Calculated properties

compound	space group	system	functional	remark	result
amorphous In-Ga-Zn oxide (In:Ga:Zn = 2:3:1)	-	O atom (of a hydroxyl; neighbours In at 2.19 Å (which has 6 O), In at 2.20 Å (6 O), In at 2.32 Å (5 O); H at 1.005 Å; 1.01 Å from the defect) at interstitial H (charge +1; as a hydroxyl; nearest metals Ga at 2.6 Å, Zn at 2.6 Å, In at 2.7 Å, In at 2.7 Å and In at 2.7 Å)	LAK on r2SCAN geometries	such values missed their lab check; a learned potential made the glass; the structure isn't a minimum in HSE06; includes a lasting rearrangement of the glass	¹⁷O C_Q -4.83 MHz; quadrupole asymmetry parameter η 0.63
AlN(10$\bar{1}$0) with 1 ML OH atop surface Al and 1 ML H atop surface N (one per site)	-	band of the C-H stretch of CH3 bonded to N (the highest in wavenumber of 3 such; one mode per cell) at the reacting site after the step O-H* + Hf(NMe2)4 → O-Hf(NMe2)3* + HNMe2, 0.9 nm² cell	r2SCAN+rVV10	not checked against measurements; noisy force constants; the product may have lower forms	absolute IR intensity A per cell (E-field perpendicular to the surface) 1.5 km/mol
Ru(0001) with 0.25 ML of O in hcp hollows, (2×2)	-	band of the antisymmetric C-H stretch of CH3 bonded to Pt (6 modes per cell) at the reacting site after the step Pt(MeCp)Me3 → C9H15Pt* + H* (Pt(MeCp)Me3 dissociates at a C-H bond of the ring's methyl), 1.0 nm² cell	rev-vdW-DF2	not checked against measurements; the product may have lower forms	absolute IR intensity A per cell (E-field perpendicular to the surface) 40 km/mol
CH$_{3}$CHCH$_{2}$NCH$_{3}$ adsorbed on Al/Cu-terminated θ-CuAl$_{2}$(101)	-	-	rev-vdW-DF2	the surface itself rearranges	minimum adsorbate–surface C–Al distance 2.01 Å; minimum adsorbate–surface N–Al distance 1.95 Å; minimum adsorbate–surface N–Cu distance 2.06 Å; d(C–C) in the adsorbate 1.53 Å; longest intra-adsorbate C-N bond length 1.50 Å
aqueous conversion of [Ti(C3H2O4)2(OH)(H2O)]⁻ (octahedral, singlet, ligand bound by 4 carboxyl O) to [Ti(C3H2O4)2(OH)]⁻ (square pyramidal, singlet, ligand bound by 4 carboxyl O)	-	balanced by liquid water; ligand, in any protonation state: malonate	PBE0-D3(BJ)/SMD//B3LYP-D4 with no outer waters	not checked against measurements	standard Gibbs free energy change at 25 °C 7.9 kJ mol⁻¹
stack of two MoSSe monolayers with opposing dipoles (S-Mo-Se/Se-Mo-S) in the AbA BcB arrangement	-	at -4% biaxial strain, sites lettered from the bottom, anions in capitals	optB86b-vdW	not checked against measurements	computed energy gap 1.2 eV
amorphous InGaO_x (In/Ga = 1/2)	-	metal with a share of the trapped electrons at interstitial H (charge -1; with two electrons trapped on metals)	r²SCAN	such values missed their lab check, which had only other elements; a learned potential made the glass; some sites may ionize in a larger cell; some sites aren't minima in HSE06; most sites include a lasting rearrangement of the glass; most sites are probably less stable than at charge +1	mean magnitude of the ¹¹⁵In quadrupolar coupling constant C_Q over the 10 sites coordinated by 5 O 249 MHz
zincblende zinc monosulfide	-	Bi$_{\mathrm{Zn}}$ center	DD-RSH-CAM	this charge state isn't settled	r$_{min}$(Bi–S), charge state q = +2 2.56 Å; displacement of Bi from the lattice site in charge state +2 0.05 Å
H-terminated Si(100)-(2×1) (one H per dimer atom)	-	band of the symmetric B-Cl stretch of Cl bonded to B (mixed with the Si-B stretch of B bonded to two Cl and Si; motion of the slab's own bonds; the lower in wavenumber of 2 such; one mode per cell) at the reacting site after the step Si-H* + BCl3 → Si-BCl2* + HCl, 1.2 nm² cell	r2SCAN+rVV10	the product may have lower forms; less sure, as it couples to atoms that were held	harm. freq. 443 cm⁻¹
amorphous InZnO_x (In/Zn = 1/3)	-	O atom (bonded to 1 In and 3 Zn; 2.97 Å from the defect) at interstitial H (charge -1; as H on metal; nearest metals Zn at 1.6 Å, In at 1.9 Å, Zn at 2.4 Å, Zn at 3.1 Å and Zn at 3.4 Å)	HSE06 on r2SCAN geometries	such values missed their lab check; a learned potential made the glass; usually not the lowest form at this charge	¹⁷O C_Q -1.49 MHz
Al(C2H5)(CH3) adsorbed on Al-terminated D023-ZrAl3(110)	-	-	rev-vdW-DF2	this method missed its lab check; some starts fell apart, so it may be short-lived	formation energy with Al(s), CH$_{4}$(g) and H$_{2}$(g) as reference states 1.29 eV
clean Au(111)	-	surface Au atom (bonded to 9 Au, and to Mo of the adsorbate; level with the adsorbate-free surface's top heavy atom; Au-Au 2.82 to 2.97 Å, Au-adsorbate Mo 3.12 Å) beside the adsorbed product of the step MoCl5 → MoCl4* + Cl*, coverage 0.86 per nm²	r2SCAN on r2SCAN+rVV10 geometries	the real surface's full reconstruction is left out; the product may have lower forms	Bader charge on Au in the ground state 0.00 e; atoms-in-molecules (AIM) charge on Au with the core vacancy present and its charge counted 0.33 e
cubic S$_{3}$SeZn$_{4}$	P$\bar{4}$3m	K$_{\mathrm{i}}$ center, an ordered alloy, with the pure elements as reservoirs	r2SCAN with HSE06 band edges	a lower state may be missing; not checked against measurements	defect formation energy at mid-gap 1.86 eV; energetically most favorable charge state, Fermi level halfway between VBM and CBM 1 e
Si–Si bond-breaking reaction between NH$_{3}$ and the silicon model molecule SiH$_{3}$-SiH$_{3}$ in H2O solution	-	3 further explicit waters, etchant at 1 mol/L, direct path with no adduct	DLPNO-CCSD(T)/CBS//B3LYP-D4 plus ωB97M-V/SMD solvation	this method missed its lab check; no saddle was found, so a constrained structure stands in for it	ΔG‡(TS2) with respect to the separated reactants for Si–O bond formation at 25 °C 151.4 kJ mol⁻¹
gas-phase dissociation Mo(C2Me2)(CO)5 → Mo(CO)5 + MeC≡CMe	-	C2Me2: 2-butyne	ωB97M-V//ωB97X-D3(BJ)	not checked against measurements	energy required to break the bond at T = 0 K 1.09 eV
amorphous In-Ga-Zn-O (In:Ga:Zn = 1:3:2)	-	O atom (bonded to 1 In, 1 Ga and 1 Zn; 3.52 Å from the defect) at an O vacancy with one H 2.6 Å away (charge -1; as H on metal; the missing O was bonded to 1 Ga and 3 Zn; the metals nearest to the vacant site are Ga at 1.5 Å, Zn at 1.7 Å, Zn at 1.8 Å, Zn at 3.0 Å and Ga at 3.3 Å)	LAK on r2SCAN geometries	such values missed their lab check; a learned potential made the glass; metals trap two of the electrons, and in HSE06 such forms are almost never as stable as charge +1	¹⁷O C_Q 4.81 MHz
interstitial N at the coincidence interface of Al3Sc(111) with N-terminated wurtzite AlN(000-1)	-	one solute atom per 1.16 nm², matched at 4:13 surface cells, rotated by 13.9°, AlN strained by 3.2% and 3.2%	GGA-PBEsol	the same calculation in r2SCAN missed its lab check; an idealized interface, with no sites tried inside the AlN; the fracture surfaces are metastable; the conductor would break within itself first; includes a transfer of charge that parted faces wouldn't have	free-surface minus interface segregation energy per solute atom (Rice-Wang, negative = embrittling), with the solute on the AlN fracture surface 1.24 eV
the reaction WH2Cp2* → WH2(Cp)* + (Cp)* on W(110)	-	-	harmonic transition-state theory on rev-vdW-DF2	this method missed its lab check on barriers; an adsorbate's ring lies on the surface, and has nearly left its metal; the barrier may be too low, as DFT didn't follow the whole path; the barrier may be far too high, as the path may not begin at the reactant's lowest pose; it probably has a faster way to split	log10 k$_{f}$(200 °C) in s⁻¹ 8.0; log10 k$_{f}$(300 °C) in s⁻¹ 8.8; log10 k$_{f}$(400 °C) in s⁻¹ 9.4
cubic trimolybdenum silicide (Mo$_{3}$Si)	Pm$\bar{3}$n	O atoms randomly occupying interstitial sites, 6.2 per 100 lattice sites	GGA-PBEsol	the interstitials may not be on their most stable site; not fully relaxed	rms displacement u$_{rms}$ of atoms from their lattice sites 0.15 Å; maximum principal strain of any cell against the equal-volume ideal crystal, uncertainty up to 2 percentage points 0.5 %; mean coordination number (CN) of an interstitial with Si atoms 1; mean coordination number (CN) of an interstitial with Mo atoms 3.5
Si2N2O	Cmc21	P on Si's site next to P on Si's site, charge -2, atom: P with 3 N at 1.53 to 1.70 Å and 1 O at 1.60 Å, part of the defect	HSE06 ΔSCF on r2SCAN geometries	such values missed their lab check, which had only other elements	P 2p core-level binding energy shift relative to substitutional P on the Si site in charge state +1 -2.95 eV
monoclinic zirconium(IV) oxide	-	F$_{\mathrm{O}}$–Sr$_{\mathrm{Zr}}$ complex, charge 0, spin 1/2, on the O site with 3 Zr at a mean 2.09 Å, about C1 symmetry, nucleus: Zr with 7 O at 2.03 to 2.44 Å, 2.05 Å from the atom with the most spin	HSE	this charge is never the stable one; the isotropic part is numerically unsure by about 3 MHz; the isotropic part lacks core polarization	smallest-magnitude principal value of the ⁹¹Zr hyperfine tensor 14.9 MHz; ⁹¹Zr hyperfine interaction tensor eigenvalue of second-largest magnitude 16.4 MHz; ⁹¹Zr principal hyperfine coupling constant of largest magnitude 18.1 MHz
amorphous InZnO_x (In/Zn = 1/5)	-	O atom (bonded to 1 In and 3 Zn; 3.84 Å from the defect) at interstitial H (charge -1; as a hydroxyl; nearest metals Zn at 2.4 Å, Zn at 2.5 Å, Zn at 2.7 Å, Zn at 2.8 Å and Zn at 2.8 Å)	r²SCAN	such values missed their lab check; a learned potential made the glass; it may ionize in a larger cell; metals trap two of the electrons, and in HSE06 such forms are almost never as stable as charge +1	¹⁷O C_Q 3.19 MHz; quadrupole asymmetry parameter η 0.20
reaction SiH$_{3}$CH$_{3}$* → SiH$_{2}$CH$_{3}$* + H* on Si-terminated tetragonal MoSi$_{2}$(112) precovered with 6.5 CH$_{3}$ per nm²	-	1.24 nm² cell	optB88-vdW//rev-vdW-DF2	the same calculation in rev-vdW-DF2 missed its lab check on clean surfaces' barriers; the surface itself rearranges; the layer rearranges into a lower form than its reference; the layer has a lower arrangement that the search missed; the barrier may be far too high, as the path may not begin at the reactant's lowest pose; counts from the reactant's rearranged layer; the top may be too high, as its layer is in a higher form than the reactant's; may include a further rebuilding of the surface; the barrier may be far too high, as the top wasn't joined to the reactant; no saddle, as the path falls straight to the products	proposed-path barrier height above the adsorbed initial state 0.75 eV
amorphous GaZnO_x (Ga/Zn = 1/1)	-	Ga atom (with a share of the trapped electrons; neighbours O at 1.90, 1.90 and 1.92 Å; nearest metal Zn at 2.34 Å; 1.37 Å from the defect) at an O vacancy (charge 0; the missing O was bonded to 2 Ga and 1 Zn; nearest metals Ga at 1.4 Å, Zn at 1.9 Å, Ga at 2.0 Å, Ga at 3.3 Å and Ga at 3.4 Å)	r²SCAN	a learned potential made the glass	change in s-orbital occupation in the atomic sphere relative to the same atom in the defect-free structure 0.12
gallium monoarsenide (GaAs)	-	Ga$_{\mathrm{As}}$–V$_{\mathrm{As}}$ complex, charge 0, spin 1/2, about C1 symmetry, nucleus: Ga with 3 As at 2.50 to 2.63 Å and 1 Ga at 2.80 Å, 5.2 Å from the atom with the most spin	HSE	-	net spin within the atom's Voronoi cell -0.006 electrons; integrated s spin density inside the atomic PAW sphere -0.004 electrons; p contribution to the site's PAW-sphere spin magnetisation -0.003 electrons; d-orbital spin population in the atom's PAW sphere 0.001 electrons
cubic AlSc	Pm$\bar{3}$m	cobalt impurity atoms dissolved, rich limits set by the pure elements or spontaneous vacancies, ignoring other compounds	PBEsol on r2SCAN geometries	the same calculation in r2SCAN missed its lab check; this route is in doubt	equilibrium activation energy Q for diffusion via Al vacancies in the Sc-rich limit, measured from its lowest-energy site 2.96 eV; Al-rich equilibrium activation enthalpy of diffusion via V_Al, with its most stable site as the zero of energy 4.34 eV
amorphous In-Ga-Zn oxide (In:Ga:Zn = 2:1:3)	-	Ga atom (bonded to 4 O; 2.69 Å from the defect) at interstitial H (charge -1; as a hydroxyl; nearest metals Zn at 2.3 Å, Zn at 2.4 Å, Ga at 2.7 Å, Zn at 2.9 Å and Ga at 3.0 Å)	r²SCAN	such values missed their lab check; a learned potential made the glass; it may ionize in a larger cell; metals trap two of the electrons, and in HSE06 such forms are almost never as stable as charge +1	NQCC C_Q for Ga-71 18.3 MHz; quadrupole asymmetry parameter η 0.46
SiFI₃ adsorbed on silicon-terminated ZrSi₂(021) (lattice axes c < a < b)	-	-	r2SCAN+rVV10//rev-vdW-DF2	the same calculation in rev-vdW-DF2 missed its lab check; some starts fell apart, so it may be short-lived	adsorption energy ΔE$_{ads}$ (exothermic negative) -0.70 eV; energy of formation from HF(g), SiH$_{4}$(g), HI(g) and H$_{2}$(g) -4.03 eV
H abstraction from HCOOH* forming COOH* and H* on Ir(111) functionalized with 3.1 acac per nm²	-	1.61 nm² cell, acac: acetylacetonate	optB88-vdW//rev-vdW-DF2	the same calculation in rev-vdW-DF2 missed its lab check on clean surfaces' barriers; the layer rearranges into a lower form than its reference; the layer has a lower arrangement that the search missed; counts from the reactant's rearranged layer; the top may be too high, as its layer is in a higher form than the reactant's; the search may have missed a lower arrangement of the layer	activation energy (E$_{a}$) relative to the adsorbed reactant state 0.92 eV
PtSi	Pnma	cleavage on the (011) plane, MnP-type structure, axes b < a < c, cut between atomic planes 1.03 Å apart, with Si outermost on both sides	r²SCAN	in r2SCAN the structure is unstable, or nearly so, even before it's strained	rigid-body separation energy E$_{sep}$ at a crack opening of 1.4 Å 2.265 J/m2; rigid-body separation energy E$_{sep}$ at a crack opening of 1.9 Å 2.555 J/m2; rigid-body separation energy E$_{sep}$ at a crack opening of 2.6 Å 2.743 J/m2; rigid-body separation energy E$_{sep}$ at a crack opening of 3.6 Å 2.854 J/m2; unrelaxed cleavage energy at full separation 2.874 J/m2
gallium monophosphide (GaP)	-	O$_{\mathrm{P}}$–H$_{\mathrm{i}}$ complex, charge +1, spin 1/2, about Cs symmetry, nucleus: Ga with 4 P at 2.36 Å, 3.74 Å from the atom with the most spin	DD-PBE0 on HSE06 geometries	this charge is never the stable one; the isotropic part lacks core polarization	isotropic hyperfine parameter a(⁶⁹Ga) 78.1 MHz; b(⁶⁹Ga) (axial hf term, A∥ = a + 2b) 4.79 MHz
the gas-phase protolysis Ti(CH3)2Cp2 + N2H4 → Ti(NH2NH)(CH3)Cp2 + CH4	-	-	ωB97M-V//ωB97X-D3(BJ)	this method missed its lab check on activation energies	enthalpy barrier at 298 K with respect to the free reactants on the singlet potential energy surface 111.5 kJ mol⁻¹